Calculated properties

- the gas-phase reaction TiCl(OH)3 → Ti(OH)3 + Cl: a collision-limit estimate on CCSD(T)//PBE0-D3(BJ) (remark: not checked against measurements) log10 of the upper-bound first-order rate constant (s⁻¹) in the high-pressure limit at 200 °C -27.8, log10 of the upper-bound first-order rate constant (s⁻¹) in the high-pressure limit at 300 °C -20.0, log10 of the upper-bound first-order rate constant (s⁻¹) in the high-pressure limit at 400 °C -14.5
- gas-phase reaction GaFCl2 → GaFCl + Cl: a collision-limit estimate on ωB97M(2)//PBE0-D3(BJ) (remark: not checked against measurements) log10 of the upper-bound first-order rate constant (s⁻¹) in the high-pressure limit at 200 °C -27.2, log10 of the upper-bound first-order rate constant (s⁻¹) in the high-pressure limit at 300 °C -19.5, log10 of the upper-bound first-order rate constant (s⁻¹) in the high-pressure limit at 400 °C -14.1